DFT results

We ran HISS on V_P in zincblende gallium phosphide [F-43m] (total magnetic moment 0 μB for q = -1 and 1 μB for q = -2) (remark: one charge is never the lowest (negative U); such values missed their lab check) and found that its full width at half maximum of the emission band at 0 K for hole capture at charge -2 is 0.18 eV.
When a Zn atom (neighbours O at 1.95, 1.98, 2.00 and 2.07 Å; nearest metal Zn at 2.68 Å; 2.52 Å from the defect) at interstitial H (charge +1; as a hydroxyl; nearest metals Zn at 2.5 Å, Zn at 2.6 Å, Zn at 2.6 Å, In at 2.6 Å and In at 2.8 Å) in amorphous indium zinc oxide with an atomic In:Zn ratio of 1:1 is calculated with DFT (r2SCAN) (remark: not checked against measurements; a learned potential made the glass; without the cell's charged background, about 0.2 eV higher per unit of positive charge; with the core hole its sign may differ), the initial-state Zn 1s binding energy relative to the average for zinc in the defect-free film is 0.51 eV and the Zn 1s binding energy shift in the initial-state approximation, relative to the same atom without the defect is 0.36 eV.
When a single Co adatom at a B step (with a triangular microfacet) of Zr(0001) is calculated with DFT (PBEsol) (remark: the same calculation in r2SCAN+rVV10 missed its lab check on barriers; a lower route may have been missed; functionals disagree on its spin), the terrace hopping barrier, upper terrace is 0.318 eV.
When the reaction Ir(CH2CHCHCH2)(Cp)* + O* → Ir(CH2CHCCH2)(Cp)* + OH* on Ir(111) precovered with 7.4 O per nm² (cell cross-section 1.61 nm^2) is calculated with RPBE//rev-vdW-DF2 (remark: the barrier may be too high, as the path starts above the reactants' lowest state; a lower path, on which other bonds change too, may exist; the clean surface's cell may differ in width; the clean surface's value is doubtful), the transition-state energy relative to that on the clean surface, both referenced to the gas phase is 1.98 eV.
We ran DFT (r2SCAN) on a Ga atom (bonded to 4 O; 3.84 Å from the defect) at an O vacancy holding one H (charge +1; as H on metal; the missing O was bonded to 2 In and 1 Ga; nearest metals Ga at 1.9 Å, In at 2.3 Å, In at 2.3 Å, Zn at 3.0 Å and In at 3.7 Å) in amorphous mixed oxide of indium, gallium and zinc in the atomic proportions 1:2:1 (remark: not checked against measurements; a learned potential made the glass; without the cell's charged background, about 0.2 eV higher per unit of positive charge; with the core hole its sign may differ) and found that its initial-state Ga 1s binding energy relative to the average for gallium in the defect-free film is 0.25 eV and its Ga 1s binding energy shift in the initial-state approximation, relative to the same atom without the defect is 0.20 eV.
When Si-Si bond cleavage in Si(SiH3)(OH)2-SiH3 (a cluster model of silicon) by F⁻ in aqueous solution (4 additional explicit H₂O, etchant at 1 mol L⁻¹, associative reaction path) is calculated with LC-ωPBE-D3(BJ)/SMD//B3LYP-D4 (remark: this method missed its lab check; the change with temperature is unreliable), the log₁₀(k_TST/s⁻¹) per bond (80 °C, [etchant] = 1 M) is 2.5.
We ran hybrid DFT (HSE06) on N on O's site with added H near the interface of amorphous Al2O3 on amorphous InGaZnO4 (0.2 Å into the amorphous InGaZnO4 from interface 1) (remark: one site in one model; the passivant doesn't stay bonded at the defect) and found that its M_tot (spin) for charge state +1 is 1 μ_B and its Hirshfeld spin moment of the N atom carrying the most spin, charge state +1 is 0.77 μ_B.
We ran rev-vdW-DF2 on an ordered monolayer of the thiol C7H8S (R-SH → RS* + ½ H2, R = benzyl) on bare Rh(111) (4.02 molecules per nm², 2 per cell) and found that its average number of bonds between adsorbate and surface, N_b is 3 per molecule and its mean d(S_mol–Rh_surf) is 2.46 Å.
When an ordered monolayer of the thiol C10H5F17S (R-SH → RS* + H*, R = 1H,1H,2H,2H-perfluorodecyl, H* on a surface anion) on uncoated hexagonal La2O3 (0001) (3.74 × 10¹⁴ molecules/cm², 2 per cell) is calculated with rev-vdW-DF2 (remark: this kind of calculation missed its lab check; such changes were mostly too negative; includes a rearrangement of the surface), the surface-dipole contribution to the work function change on coating (vacuum-level step, no band bending) is 1.31 eV.
We ran DFT (r2SCAN) on an N vacancy with added H near the interface of Si3N4 on the polar faces of Al0.25Ga0.75N (1.4 Å into the amorphous Si3N4 from interface 2, the N face, (000-1), of Al0.25Ga0.75N against Si3N4) (remark: one site in one model; the passivant doesn't stay bonded at the defect; binding against interstitial H probably comes from the glass's unlike sites, not an attraction; its depth differs with its charge; not checked against measurements) and found that its E_B for H relative to H_i 5.7 Å into a-Si3N4 (E_F at Al0.25Ga0.75N midgap, E_B > 0 bound) is 1.25 eV.
When the aqueous-phase H3PO4 attack that cleaves the Hf–O bond of the Hf-silicate model cluster HfF3-OSi(OH)3 (plus 3 explicit H2O, etchant conc. 1 M, route beginning with attachment of the incoming group to the metal) is calculated with B3LYP-D4/C-PCM (remark: this method missed its lab check; the metal has fewer neighbors than in many solids, so may react far more easily than its film; the metal may hold too few waters; ωB97M-V's barriers on metals are below measured ones; forms with a further bridge, which can be much lower, were left out), the Gibbs free energy at 25 °C of the upper point relative to the lower point (points taken from the ωB97M-V barrier) is 49.3 kJ mol⁻¹.
When an O atom (bonded to 1 In and 2 Ga at 1.88 to 2.19 Å) in amorphous In-Ga-Zn oxide (In:Ga:Zn = 2:3:1) (defect-free, quenched sample 4) is calculated with r2SCAN with semicore states (remark: such values missed their lab check; a learned potential made the glass), the ¹⁷O quadrupole coupling constant (C_Q) is 6.13 MHz.